Within PBEsol ΔSCF on r2SCAN+rVV10 geometries, a surface Pt atom (bonded to H and 9 Pt; 0.1 Å above the adsorbate-free surface's top heavy atom) beside reacted SiH2I2 (split into SiH (on Pt), H (on Pt) and 2 × I (on Pt)) on bare Pt(111) (coverage 0.94 per nm²) (remark: its lab check passed, but had no case like this; other products may be lower) is found to have a BE(Pt 4f7/2) relative to the Fermi edge with single-line experimental calibration of 70.95 eV and a ΔBE(Pt 4f7/2) vs. the substrate peak of -0.11 eV.